formula; space group; system; theory; result
In5NP2As2; Cm; As_{P}^× center (site 2 of 2), 30-atom cell; r²SCAN; "average displacement of first-nearest-neighbor atoms away from the defect site 0.060 Å; largest host-atom relaxation distance 0.064 Å"
YbPtBi; F-43m; Pd substituting for Pt, 1 in 16; PBEsol; energy of substitution 0.2 eV
HfNb2Si2; -; (100) slab, about 10 Å thick (on the ordered crystal's own axes), with Ti for the outermost Nb; PBEsol; magnetic moment 0.1 μB per atom
CaPd4In2; -; (100) slab, about 12 Å thick (on the ordered crystal's own axes), with Sr for the outermost Ca; PBEsol; workfunction 3.4 eV